First-principles data

crystal  space group  case  theory  strain perpendicular to the (0001) plane [%]
PtVSi  No. 194  +1.5% biaxial strain in the (0001) plane  PBEsol  -1.370
h-boron nitride  No. 194  -1.5% biaxial strain in the (0001) plane  rev-vdW-DF2  -0.253
InGa3TeSe3  P3m1  -1.5% biaxial strain in the (0001) plane  PBE+D3(BJ)  0.849
LiMgPt4  No. 174  +2.4% biaxial strain in the (0001) plane  PBEsol  -1.768
TiMo4Cr3N8  No. 156  -3% biaxial strain in the (0001) plane  r2SCAN  1.637
rhombohedral antimony  -  +2% biaxial strain in the (0001) plane  PBEsol  -2.013
Sr2CaO3  No. 164  -2.4% biaxial strain in the (0001) plane  PBE  1.416
TaNbVN3  No. 174  -1.5% biaxial strain in the (0001) plane  PBE  0.705
MoZrSe4  No. 187  +2% biaxial strain in the (0001) plane  rev-vdW-DF2  -1.141
MgSiPAs  R3m  +1.5% biaxial strain in the (0001) plane  PBEsol  -0.879
lanthanum zinc titanate (La2ZnTiO6)  No. 148  -2% biaxial strain in the (0001) plane  PBEsol  1.751
ZrTa3Nb4N8  No. 156  -0.75% biaxial strain in the (0001) plane  PBE  0.392
ordered Mg0.5Zn0.5O  No. 160  +1.2% biaxial strain in the (0001) plane  r2SCAN  -0.857
GaAl2N3  No. 156  -0.5% biaxial strain in the (0001) plane  PBEsol  0.273
SnSi4  R3m  -2.4% biaxial strain in the (0001) plane  PBEsol  1.340
Ti4Co7Ge3Si3  No. 160  -3% biaxial strain in the (0001) plane  r2SCAN  1.831
Ca3SnI8  P3m1  -0.5% biaxial strain in the (0001) plane  rev-vdW-DF2  0.394
VCr3Si4  No. 146  +0.8% biaxial strain in the (0001) plane  PBEsol  -0.564
LiScS2  No. 156  +0.5% biaxial strain in the (0001) plane  PBE+D3(BJ)  -0.503
MnHfO3  R3c  -0.75% biaxial strain in the (0001) plane  PBE  0.764
ScGe2SbS5  No. 156  -1% biaxial strain in the (0001) plane  rev-vdW-DF2  0.708
Sc2GeSb2Se7  No. 164  +0.75% biaxial strain in the (0001) plane  rev-vdW-DF2  -0.578
Ni6MoSi6  No. 191  +2.4% biaxial strain in the (0001) plane  PBE  -1.184
Ca5As3H  No. 193  -1% biaxial strain in the (0001) plane  PBEsol  0.653